* α-aluminum oxide, Ga_Al-H_i, charge +1, atom: Al with 6 O at 1.78 to 2.17 Å, 2.1 Å from the defect: r2SCAN ΔSCF (remark: such values missed their lab check, which had only other elements) Al 2p XPS chemical shift relative to the defect-free host 0.67 eV, Al 2p BE shift due to initial-state effects, relative to the perfect lattice 0.68 eV, final-state relaxation contribution to the Al 2p BE shift from the perfect-lattice value -0.01 eV